Calculated properties

r2SCAN+rVV10 run on ScY2Se4 (Imma, No. 74) finished: modulus of rigidity (G) = 42.1 GPa, modulus of elasticity = 103 GPa, Poisson's ratio (μ) = 0.22, density ρ = 5.12 g/cm3, inverse volume compressibility = 61.7 GPa, elastic anisotropy (universal index) = 0.45
r2SCAN+rVV10 run on C7H4N2O2Se (P21, No. 4) finished: modulus of rigidity (G) = 6.7 GPa, modulus of elasticity = 17.5 GPa, Poisson's ratio (μ) = 0.30, density ρ = 2.04 g/cm3, inverse volume compressibility = 13.9 GPa, elastic anisotropy (universal index) = 2.2
DFT-r2SCAN run on Be2MgSe3 (Cc, No. 9) finished: modulus of rigidity (G) = 35.7 GPa, modulus of elasticity = 90.9 GPa, Poisson's ratio (μ) = 0.27, density ρ = 3.88 g/cm3, inverse volume compressibility = 67.0 GPa, elastic anisotropy (universal index) = 0.55
r2SCAN+rVV10 run on SnLa2N (Cccm, No. 66) finished: modulus of rigidity (G) = 16.4 GPa, modulus of elasticity = 43.1 GPa, Poisson's ratio (μ) = 0.32, density ρ = 5.97 g/cm3, inverse volume compressibility = 35.9 GPa, elastic anisotropy (universal index) = 2.4
DFT-r2SCAN run on CuBiSrOSe2 (P21/m, No. 11) finished: modulus of rigidity (G) = 24.8 GPa, modulus of elasticity = 64.0 GPa, Poisson's ratio (μ) = 0.29, density ρ = 6.74 g/cm3, inverse volume compressibility = 50.4 GPa, elastic anisotropy (universal index) = 0.48
r2SCAN+rVV10 run on La5BiSb4 (R-3m) finished: modulus of rigidity (G) = 32.7 GPa, modulus of elasticity = 82.2 GPa, Poisson's ratio (μ) = 0.26, density ρ = 6.57 g/cm3, inverse volume compressibility = 56.3 GPa, elastic anisotropy (universal index) = 1.5
DFT-r2SCAN run on Nb2CrMn (Fm-3m) finished: modulus of rigidity (G) = 74.7 GPa, modulus of elasticity = 200 GPa, Poisson's ratio (μ) = 0.34, density ρ = 8.36 g/cm3, inverse volume compressibility = 202 GPa, elastic anisotropy (universal index) = 1.2
r2SCAN+rVV10 run on CdBa2P2 (Cmc21, No. 36) finished: modulus of rigidity (G) = 25.3 GPa, modulus of elasticity = 63.5 GPa, Poisson's ratio (μ) = 0.26, density ρ = 4.93 g/cm3, inverse volume compressibility = 43.1 GPa, elastic anisotropy (universal index) = 0.41
r2SCAN+U run on V3O4F2 (Pc, No. 7) finished: modulus of rigidity (G) = 84.0 GPa, modulus of elasticity = 218 GPa, Poisson's ratio (μ) = 0.30, density ρ = 4.43 g/cm3, inverse volume compressibility = 178 GPa, elastic anisotropy (universal index) = 0.93
DFT-r2SCAN run on GdCu4Al8 (I4/mmm) finished: modulus of rigidity (G) = 73.8 GPa, modulus of elasticity = 182 GPa, Poisson's ratio (μ) = 0.23, density ρ = 5.34 g/cm3, inverse volume compressibility = 113 GPa, elastic anisotropy (universal index) = 0.03
r2SCAN+U run on MgMo2O10P2 (P1, No. 1) finished: modulus of rigidity (G) = 47.0 GPa, modulus of elasticity = 120 GPa, Poisson's ratio (μ) = 0.28, density ρ = 3.87 g/cm3, inverse volume compressibility = 88.0 GPa, elastic anisotropy (universal index) = 1.3
DFT-r2SCAN run on TaAs2 (C2/m, No. 12) finished: modulus of rigidity (G) = 106 GPa, modulus of elasticity = 255 GPa, Poisson's ratio (μ) = 0.20, density ρ = 10.1 g/cm3, inverse volume compressibility = 143 GPa, elastic anisotropy (universal index) = 0.26; vs measured: density 10.34 g/cm³ (NbAs2 type, X-ray density, X-ray diffraction)
DFT-r2SCAN run on In3NiMg (P21/m, No. 11) finished: modulus of rigidity (G) = 23.1 GPa, modulus of elasticity = 61.9 GPa, Poisson's ratio (μ) = 0.34, density ρ = 6.82 g/cm3, inverse volume compressibility = 63.8 GPa, elastic anisotropy (universal index) = 0.95
r2SCAN+rVV10 run on SnTe2 (P63mc, No. 186) finished: modulus of rigidity (G) = 12.3 GPa, modulus of elasticity = 32.9 GPa, Poisson's ratio (μ) = 0.33, density ρ = 6.53 g/cm3, inverse volume compressibility = 28.4 GPa, elastic anisotropy (universal index) = 1.5
DFT-r2SCAN run on Ti4Mo3Zn (Pmmm) finished: modulus of rigidity (G) = 43.9 GPa, modulus of elasticity = 121 GPa, Poisson's ratio (μ) = 0.37, density ρ = 7.23 g/cm3, inverse volume compressibility = 160 GPa, elastic anisotropy (universal index) = 0.57
DFT-r2SCAN run on Mg2ZrZn3 (P4/mmm) finished: modulus of rigidity (G) = 44.9 GPa, modulus of elasticity = 112 GPa, Poisson's ratio (μ) = 0.24, density ρ = 5.31 g/cm3, inverse volume compressibility = 72.4 GPa, elastic anisotropy (universal index) = 1.6